Simulation summary

* Pd3Se4 [C2/m]: r2SCAN+SOC electronic density of states near the Fermi level (within about 0.4 eV) 0.486 states/eV per atom
* Ni$_{2}$AgSn$_{4}$ [#12]: MACE-MPA-0 (machine-learned potential) mean atomic volume 20.6 Å3/atom